Computed values

With HSE, we obtain for a Cu<sub>i</sub> center in diamond cubic Si (charge 0, spin 1/2, about Td symmetry, nucleus: Si with 4 Si at 2.36 Å, 7.09 Å from the atom with the most spin, mean of 4 alike) (remark: probably depends on the cell's size; rough, as it's sensitive to the k-mesh; the isotropic part lacks core polarization) an isotropic ²⁹Si hyperfine parameter A<sub>iso</sub> of -6.62 MHz and an axial spin-dipolar term b of the ²⁹Si A-tensor (A∥ = a<sub>iso</sub> + 2b) of -0.06 MHz.
With r2SCAN on HSE06 geometries, we obtain for Sn on Ge's site next to a vacancy of Si in zinc-blende SiGe [F-43m] (an ordered alloy, charge +1, spin 1/2, about Cs symmetry, nucleus: Si with 4 Ge at 2.39 to 2.40 Å, 2.4 Å from the atom with the most spin, mean of 2 alike) (remark: sensitive to the k-mesh; the isotropic part lacks core polarization) an isotropic ²⁹Si hyperfine parameter A<sub>iso</sub> of -8.44 MHz and an axial spin-dipolar term b of the ²⁹Si A-tensor (A∥ = a<sub>iso</sub> + 2b) of -3.90 MHz.
Calculations on a vanadium substitutional on Si complexed with a Sc substitutional on Si in 4H-SiC (4H polytype, charge +1, spin 1/2, on the quasi-cubic site of Si and the quasi-cubic site of Si, about C1 symmetry, nucleus: Si with 4 C at 1.86 to 1.88 Å, 1.86 Å from the atom with the most spin, mean of 2 alike) with DD-PBE0 on HSE06 geometries (remark: the isotropic part lacks core polarization) yield an isotropic ²⁹Si hyperfine parameter A<sub>iso</sub> of 24.9 MHz and an axial spin-dipolar term b of the ²⁹Si A-tensor (A∥ = a<sub>iso</sub> + 2b) of -0.70 MHz.
With HSE, we obtain for a Si<sub>N</sub>-Si<sub>N</sub> pair in β-Si<sub>3</sub>N<sub>4</sub> [P6<sub>3</sub>/m, No. 176] (charge -1, spin 1/2, on the N site with 3 Si at a mean 1.73 Å and the N site with 3 Si at a mean 1.73 Å, about C1 symmetry, nucleus: Si with 4 N at 1.70 to 1.77 Å, 2.99 Å from the atom with the most spin) (remark: this charge is never the stable one; the isotropic part lacks core polarization) an isotropic ²⁹Si hyperfine parameter A<sub>iso</sub> of -48.3 MHz and an axial spin-dipolar term b of the ²⁹Si A-tensor (A∥ = a<sub>iso</sub> + 2b) of -2.76 MHz.
With HSE, we obtain for a Zr<sub>Si</sub>-B<sub>Si</sub> pair in low quartz (SiO<sub>2</sub>) (charge 0, spin 1/2, about C1 symmetry, nucleus: Si with 4 O at 1.60 to 1.64 Å, 3.01 Å from the atom with the most spin) (remark: the isotropic part lacks core polarization) an isotropic ²⁹Si hyperfine parameter A<sub>iso</sub> of 12.7 MHz and an axial spin-dipolar term b of the ²⁹Si A-tensor (A∥ = a<sub>iso</sub> + 2b) of -0.63 MHz.
Calculations on a Sb<sub>Hf</sub> center in HfSiO<sub>4</sub> [I4<sub>1</sub>/amd, No. 141] (charge -2, spin 1/2, about D2d symmetry, nucleus: Si with 4 O at 1.61 to 1.63 Å, 3.66 Å from the atom with the most spin, mean of 4 alike) with DD-PBE0 on HSE06 geometries (remark: this charge is never the stable one; the isotropic part lacks core polarization) yield an isotropic ²⁹Si hyperfine parameter A<sub>iso</sub> of 1.42 MHz and an axial spin-dipolar term b of the ²⁹Si A-tensor (A∥ = a<sub>iso</sub> + 2b) of -0.20 MHz.